Calculations on the tetragonal Gd5IrTe4 (310) surface (I4/m) with r2SCAN+rVV10 yield a surface energy of 0.75 J/m^2.
With r2SCAN, we obtain for the (0001) surface of Ta2CdC (P-3m1) a surface energy of 0.73 J/m^2.
Calculations on the (10-11) surface of Ca3SiO (R-3m) with r2SCAN yield a surface energy of 1.04 J/m^2.
With r2SCAN, we obtain for the orthorhombic WNiBe (101) surface (Imma) (without spin polarization) a surface energy of 3.17 J/m^2.